HfCp(NMe2)3 adsorbed on fluorinated monoclinic HfO2(001), with 7.6 bridging F per nm², coverage 0.95 per nm², intact by RPBE-D3//r2SCAN+rVV10 (remark: not checked against measurements; one of several forms of this termination; the surface is metastable, as it has a lower form) → adsorption energy E_ads (negative = exothermic) -1.43 eV
SiH₄ adsorbed on silicon-terminated CoSi₂(111) after deposition of 16.1 at./nm² of silicon, 1.12 nm² cell by RPBE//rev-vdW-DF2 (remark: the same calculation in rev-vdW-DF2 missed its lab check on clean surfaces) → E_ads (negative if bound) 0.11 eV, adsorption energy relative to that on the clean surface (positive = destabilized) 0.01 eV
O₃ adsorbed on fluorinated anatase TiO₂(101), with 5.2 terminal F and 5.2 bridging F per nm², coverage 0.86 per nm², intact by RPBE-D3//r2SCAN+rVV10 (remark: not checked against measurements) → adsorption energy E_ads (negative = exothermic) -0.12 eV
NiCp2 adsorbed on bare Si(100), with buckled dimers (p(2×2)), coverage 0.85 per nm², intact by RPBE-D3//r2SCAN+rVV10 (remark: the same calculation in r2SCAN+rVV10 missed its lab check; partly dissociated, with a bond stretched by over 18%) → adsorption energy E_ads (negative = exothermic) -2.44 eV
Mg(EtCp)2 adsorbed on α-cristobalite SiO2(101) with 4.9 single silanols per nm², coverage 0.61 per nm², intact by ωB97M-V//r2SCAN+rVV10 (remark: the same calculation in r2SCAN+rVV10 missed its lab check) → adsorption energy E_ads (negative = exothermic) -0.99 eV
HfCp(NMe2)3 adsorbed on a free monolayer of WSe2, coverage 0.66 per nm², intact by ωB97M-V//r2SCAN+rVV10 (remark: not checked against measurements) → adsorption energy E_ads (negative = exothermic) -0.92 eV
atomic fluorine adsorbed on iridium (111) with carbon preadsorbed at 3.9 atoms/nm², 1.03 nm² cell by RPBE//rev-vdW-DF2 (remark: the same calculation in rev-vdW-DF2 missed its lab check on clean surfaces; the search may have missed a lower arrangement of the layer) → E_ads (negative if bound) -3.09 eV, adsorption energy relative to that on the clean surface (positive = destabilized) 0.09 eV
SiBr₃I adsorbed on Si-terminated t-WSi₂(112) by RPBE//rev-vdW-DF2 (remark: the same calculation in rev-vdW-DF2 missed its lab check; an adsorbate has partly split) → E_ads (negative if bound) 0.14 eV, formation energy with HBr(g), SiH₄(g), HI(g) and H₂(g) as reference species -2.41 eV
MeSO3H adsorbed on bare TiN(100), coverage 0.86 per nm², intact by r2SCAN+rVV10 (remark: this method missed its lab check; at best metastable, as a reacted form is lower in r2SCAN+rVV10) → adsorption energy E_ads (negative = exothermic) -0.97 eV
Ta(NtBu)(NEtMe)3 adsorbed on hydroxylated α-Al2O3(0001), with 15.3 bridging OH per nm², coverage 0.73 per nm², intact by RPBE-D3//r2SCAN+rVV10 (remark: not checked against measurements) → adsorption energy E_ads (negative = exothermic) -1.25 eV
NMe3 adsorbed on bare Ru(0001), coverage 0.99 per nm², intact by rev-vdW-DF2 (remark: the same calculation in r2SCAN+rVV10 missed its lab check) → adsorption energy E_ads (negative = exothermic) -1.31 eV
C₂H₄ on unpassivated, bare Rh(111), coverage 1.01 per nm², intact by vdW-DF2 (remark: the same calculation in r2SCAN+rVV10 missed its lab check) → adsorption energy E_ads (negative = exothermic) -0.69 eV
adsorbed H₂ on Si–Ti-terminated C54-TiSi₂(131) (lattice constants ordered a < b < c) by RPBE//rev-vdW-DF2 (remark: the same calculation in rev-vdW-DF2 missed its lab check) → E_ads (negative if bound) -0.17 eV
N₂O on free-standing graphene, coverage 0.77 per nm², intact by rev-vdW-DF2//r2SCAN+rVV10 → adsorption energy E_ads (negative = exothermic) -0.16 eV
TaCl₅ on unpassivated, bare Mo(110), coverage 0.89 per nm², intact by vdW-DF2 (remark: the same calculation in r2SCAN+rVV10 missed its lab check; at best metastable, as a reacted form is lower in r2SCAN+rVV10) → adsorption energy E_ads (negative = exothermic) -2.67 eV
SiFI₃ adsorbed on Si-terminated IrSi(011) (axes b < a < c) by RPBE//rev-vdW-DF2 (remark: the same calculation in rev-vdW-DF2 missed its lab check; some starts fell apart, so it may be short-lived) → E_ads (negative if bound) 0.36 eV, formation energy with HF(g), SiH₄(g), HI(g) and H₂(g) as reference species -2.45 eV
Ta(NtBu)(NEt2)3 adsorbed on bare monoclinic ZrO2(-111), coverage 0.56 per nm², intact by RPBE-D3//r2SCAN+rVV10 (remark: not checked against measurements; at best metastable, as a reacted form is lower in r2SCAN+rVV10) → adsorption energy E_ads (negative = exothermic) -2.29 eV
EtI adsorbed on bare θ-TaN(0001), ending in Ta, coverage 1.12 per nm², intact by vdW-DF2 (remark: the same calculation in r2SCAN+rVV10 missed its lab check; the surface is metastable, as it has a lower form; at best metastable, as a reacted form is lower in r2SCAN+rVV10) → adsorption energy E_ads (negative = exothermic) -1.13 eV
adsorbed NH₃ on fluorinated bixbyite-phase Y₂O₃(111) with an F density of 9.3 nm⁻², coverage 0.52 per nm², intact by ωB97M-V//r2SCAN+rVV10 (remark: not checked against measurements; one of several forms of this termination) → adsorption energy E_ads (negative = exothermic) -0.99 eV
tris(N,N'-diisopropylformamidinato)yttrium adsorbed on bare Cu(111), coverage 0.67 per nm², intact by rev-vdW-DF2 (remark: the same calculation in r2SCAN+rVV10 missed its lab check) → adsorption energy E_ads (negative = exothermic) -1.27 eV
aniline adsorbed on Ge(100)-(2×1), with one H on each dimer atom, coverage 0.78 per nm², intact by HSE06-D3//r2SCAN+rVV10 (remark: not checked against measurements) → adsorption energy E_ads (negative = exothermic) -0.50 eV
tmeda adsorbed on Co/Si-terminated CoSi(100), tmeda: tetramethylethylenediamine by RPBE//rev-vdW-DF2 (remark: the same calculation in rev-vdW-DF2 missed its lab check) → E_ads (negative if bound) -0.14 eV, reaction energy to form it from the gases CH₄, NH₃ and H₂ 7.02 eV
CH₃CHCHC(CH₃)O on Al/Ir-terminated IrAl(110) by optB88-vdW//rev-vdW-DF2 (remark: the same calculation in rev-vdW-DF2 missed its lab check) → E_ads (negative if bound) -1.87 eV, reaction energy to form it from the gases CH₄, H₂O and H₂ 3.44 eV
AlMe3 adsorbed on fluorinated MgO(111), with 13.1 bridging F per nm², coverage 1.09 per nm², intact by RPBE-D3//r2SCAN+rVV10 (remark: not checked against measurements; counts from the monomer, though the vapour can be largely dimers) → adsorption energy E_ads (negative = exothermic) -0.52 eV